[r²SCAN+U] Mg4VO5 (I4/m), neutral V vacancy: change of the net moment by a vacancy = 1 μB
[r²SCAN+U+rVV10] CoSc2O4 (Fd-3m): density = 4.26 g/cm³, energy above competing phases = 43 meV/atom